Computed values

Compound & Space group & System & Functional & Calculated direct gap E$_g$,dir [eV] & experiment \\
\hline
tin zinc oxide SnZnO$_2$ & P4mm, tetragonal & - & HSE06@PBE & 1.650 & - \\
Sn3N4 & P31c & - & revPBE+D3(BJ) & 0.608 & Sn3N4 (γ, spinel, Fd-3m): band gap 1.55 eV \\
Sn2S3Se & Cm & +1.5% biaxial strain in the (100) plane & PBE+D3(BJ) & 1.073 & - \\
rocksalt lead selenide & - & -1% uniaxial strain along [111] & HSE06@PBE & 0.744 & unstrained PbSe (rocksalt, Fm-3m): smallest direct gap 0.29 eV (300 K, direct) \\
GeBi$_2$SeTe$_3$ & - & two-dimensional (2D) nanosheet & HSE06@PBE & 0.840 & - \\
ordered Si$_{0.875}$Ge$_{0.125}$ & Cm, monoclinic & - & DFT (r2SCAN) & 0.905 & - \\
NaLaTi2O6 & I-42m & +2.4% biaxial strain in the (001) plane, other dimensions held & hybrid DFT (HSE06) & 3.398 & - \\
Zn$_2$SO$_4$ & P2/c, monoclinic & -1.5% biaxial strain in the (001) plane & PBE0@PBE & 5.080 & - \\
ordered InTe$_{0.5}$Se$_{0.5}$ & - & two-dimensional (2D) nanosheet, +3% biaxial strain in its plane & DFT-LDA & 1.004 & - \\
SiCO$_4$ & Cmmm, orthorhombic & at 8 GPa & DFT-LDA & 2.084 & - \\
lead tin sulfide Pb$_3$Sn$_2$S$_5$ & C2/m, monoclinic & +1.12% shear strain between [100] and [010] & DFT (r2SCAN) & 0.205 & - \\
Tl$_2$Y$_2$S$_3$O & Pm, monoclinic & -1% biaxial strain in the (001) plane & HSE06@PBE & 2.482 & - \\
germanium diiodide & - & two-dimensional (2D) nanosheet, on the lattice of SnI2 & hybrid DFT (HSE06) & 3.173 & - \\
Li3AsO4 & I4/mmm & on the lattice of Li3TaO4 & PBE+rVV10L & 1.875 & - \\
potassium mercury titanium telluride K$_2$HgTiTe$_4$ & I$\bar{4}$2m, tetragonal & -3% biaxial strain in the (001) plane & DFT (PBEsol) & 1.044 & - \\
Tl$_3$SbTe$_3$ & R3m, rhombohedral & - & DFT (PBEsol) & 0.171 & - \\